{"formula": "CdI₂", "sg": "I4̄2d", "xc": "NEVPT2", "Co(II) ⁴T1(F) d–d band energy [eV]": 0.611, "E(⁴T_1(P)) of Co²⁺ [eV]": 2.23}